At the PET-OMat-S (machine-learned potential) level, ZrCo2SiGe (space group I4mm) shows a bulk modulus K of 165 GPa.

According to hybrid DFT (HSE06), Sr2PbS3 (space group Immm) has an electron effective mass of 0.25 m_e.